compound; symmetry; method; remark; electron effective mass [m₀]
ordered PbS0.25Se0.25Te0.5; Pmm2; vdW-DF-C09; doubtful; 0.15
LaYV2O8; I-4m2; HLE17; -; 1.88